First-principles data

HfCu2In in Fm-3m, (110) surface, 4.5 Å film; BEEF-vdW (remark: doubtful: it includes the strain energy of another functional's geometry); surface energy 1.25 J/m²